Simulation summary

formula  symmetry  case  functional  remark  result
TlGeI3  Pnma  Mg on the Tl site, 1 out of 8  r2SCAN  doubtful: the result may have an error that comes from the set-up or the analysis  mean distance between the dopant and its 8 nearest neighbours 3.331 angstrom
La4CuO7 (lanthanum copper oxide)  C2/m  Hf on the La site (8-fold site), doped with 8.33% hafnium  r2SCAN  doubtful: the result may have an error that comes from the set-up or the analysis  mean distance between the dopant and its 8 nearest neighbours 2.561 angstrom
cubic Hf3N4  -  Pt on the Hf site, 1 out of 12  r2SCAN  -  mean distance between the dopant and its 8 nearest neighbours 2.349 angstrom; relative change in mean atomic volume 3.738 %
intermetallic La6AuGa  C2/m  In on the Ga site, 1 out of 4  r2SCAN  -  mean distance between the dopant and its 8 nearest neighbours 3.354 angstrom
Y2Co3AlGe4 (yttrium cobalt aluminum germanide)  P-4m2  In on the Al site, 1 out of 4  r2SCAN  -  mean distance between the dopant and its 8 nearest neighbours 2.780 angstrom
CaF2-type NiSi2  -  Ta on the Ni site, 1 out of 8  r2SCAN  -  mean distance between the dopant and its 8 nearest neighbours 2.517 angstrom; relative change in mean atomic volume 4.707 %